1. Sn₂Ge₂Se₃Te (Pm): rev-vdW-DF2 mean separation ⟨d⟩ between selenium and its 3 closest neighbors 2.703 Å
2. Hf₃P₂Se₂S (Amm2): DFT (PBE) mean separation ⟨d⟩ between selenium and its 3 closest neighbors 2.606 Å
3. HfPt₂SeS₄Te (Cm): r²SCAN+D3(BJ) mean separation ⟨d⟩ between selenium and its 3 closest neighbors 2.518 Å, mean separation ⟨d⟩ between sulfur and its 3 closest neighbors 2.443 Å
4. Sb₄Se₂STe₃ (P1): PBE+D3(BJ) mean separation ⟨d⟩ between selenium and its 3 closest neighbors 2.820 Å